{"formula": "monoclinic ordered CdAs0.5P1.5", "sg": "C2", "xc": "r2SCAN", "mass per unit volume [g/cm^3]": 4.699, "mean NN distance [Å]": 2.357, "length of lattice vector a [Å]": 9.136, "cell parameter along the b axis [Å]": 7.678, "lattice constant c [Å]": 4.539, "interaxial angle β in the conventional cell [deg]": 119.3}
{"formula": "Sn3S2Se4", "sg": "P-3m1", "case": "+1.5% biaxial strain in the (0001) plane", "xc": "HSE06+D3", "ε_zz (z normal to the (0001) plane) [%]": -0.945}